First-principles data

ordered PbS0.375Se0.5Te0.125 in P4/mmm by LDA -> atomic volume 27.7 Å3/atom
2H-strontium nickelate by PBEsol -> atomic volume 11.7 Å3/atom
B1 Cu1 Ta1 in Cmcm, at 8 GPa by r2SCAN+rVV10 -> atomic volume 11.0 Å3/atom
Ti2MoCo in Fm-3m by EAM (force field) -> atomic volume 15.7 Å3/atom
Co1 Cu3 Ni1 in Imm2 by SevenNet-0 (machine-learned potential) -> atomic volume 11.4 Å3/atom
TaNbWMo in F-43m, +0.75% uniaxial strain along [001] by PBEsol -> atomic volume 16.5 Å3/atom
Cd1 Hg1 Se6 Zn4 in P3m1 by r2SCAN -> atomic volume 24.9 Å3/atom
Hf1 Mg1 Te4 Tl2 in P42/mcm by vdW-DF2 -> atomic volume 37.6 Å3/atom